HSE06 on r2SCAN geometries gives a Zn atom (neighbours O at 1.97, 1.97, 1.97 and 1.99 Å; nearest metal Ga at 2.95 Å; 2.4 Å from the defect) at interstitial H (charge +1; as a hydroxyl; nearest metals Ga at 2.3 Å, Zn at 2.4 Å, Zn at 2.6 Å, In at 2.8 Å and In at 2.8 Å) in amorphous InGaZnO4 (remark: such values missed their lab check; a learned potential made the glass; includes a lasting rearrangement of the glass) a ⁶⁷Zn NQCC (C_Q) of 43.0 MHz and an electric field gradient asymmetry parameter of 0.15.